When intermetallic Sr2NiZn6 (P-3m1, No. 164) is calculated with r2SCAN, the nearest neighbours (Ni–Zn) is 2.52 Å and the nearest neighbours (Sr–Zn) is 3.12 Å. When RbZnRuCl6 (P312) is calculated with r2SCAN+rVV10, the nearest neighbours (Ru–Cl) is 2.37 Å, the nearest neighbours (Zn–Cl) is 2.45 Å and the nearest neighbours (Rb–Cl) is 3.23 Å. When C9H11IO3 (P-1, No. 2) is calculated with r2SCAN+rVV10, the nearest neighbours (H–O) is 0.98 Å, the nearest neighbours (C–H) is 1.09 Å, the nearest neighbours (C–O) is 1.21 Å and the nearest neighbours (C–I) is 2.16 Å. We ran r2SCAN on Zr2Cr4Ga3C3 (C2/c) and found that its nearest neighbours (Cr–C) is 1.99 Å, its nearest neighbours (Zr–C) is 2.28 Å and its nearest neighbours (Ga–Ga) is 2.63 Å.